Computed values

[r2SCAN meta-GGA] yttrium tantalum oxide (YTa₇O₁₉) (space group P6̄c2), neutral oxygen monovacancy, 4h site at (1/3, 2/3, 0.17), O-rich conditions: E_form = 4.69 eV